{"formula": "strontium lanthanum fluoride (SrLa2F8)", "sg": "No. 8", "case": "free carriers (electrons)", "xc": "r2SCAN with spin–orbit coupling", "remark": "The electrons are so heavy that they may hop rather than move in bands, which the calculation assumes", "Seebeck coefficient at 900 K and a carrier concentration of 1e+18 cm⁻³ [uV/K]": -969, "Seebeck coefficient at 900 K and a carrier concentration of 1e+19 cm⁻³ [uV/K]": -770, "Seebeck coefficient at 900 K and a carrier concentration of 1e+20 cm⁻³ [uV/K]": -572, "Seebeck coefficient at 900 K and a carrier concentration of 1e+21 cm⁻³ [uV/K]": -373}
{"formula": "silver metagermanate (Ag2GeO3)", "sg": "No. 19", "case": "Ag 3d5/2 photoelectron line", "xc": "HSE06", "binding energy E_B (E_VBM = 0) [eV]": 364.53}
{"formula": "AgP3Se6", "sg": "No. 5", "xc": "r2SCAN and r2SCAN+rVV10", "refractive index for light polarized at θ = 1° from z and φ = 0° from x": 2.526, "refractive index for light polarized along the b axis": 3.403, "refractive index for light polarized at θ = 89° from z and φ = 180° from x": 3.504}
{"formula": "CaAsP", "sg": "Pm", "case": "at 300 K", "xc": "r2SCAN", "median v_g of heat-carrying phonons along the κ_max direction [km s⁻¹]": 2.2, "median relaxation time τ of the heat carriers in the direction of maximum thermal conductivity [ps]": 5.6}